Computed values

With r2SCAN+rVV10, we obtain for orthorhombic TiTa₂SbTe₆ (space group Fmm2) an E_form of -0.47 eV/atom.

With r2SCANh, we obtain for La3BeTiS7 (space group P63) an E_form of -2.15 eV/atom.

With r2SCAN+rVV10, we obtain for Nb2MoSiTe6 (space group Pnma) an E_form of -0.48 eV/atom.

Calculations on orthorhombic lanthanum scandate (space group Pnma) with hybrid DFT (HSE06) yield an E_form of -3.68 eV/atom.